r2SCAN molecular dynamics run on BN, recoiling B atom, hexagonal BN structure, bonded to 3 N, 192-atom cell at 0 K, at r2SCAN+rVV10's lattice, kicked along [-0.46 -0.54 1 -0.4], 46° from pointing at a bonded neighbour, on a line that passes 1.0 Å from the N atom 1.0 Å ahead, one trajectory after a recoil of 24.8 eV finished: final N_vac(B) = 1, final N_vac(N) = 0.00, number of surviving interstitials, off-site atoms and antisites = 8, number of same-species replacements = 0.00, final PKA distance d_final from its starting site = 3.9 angstrom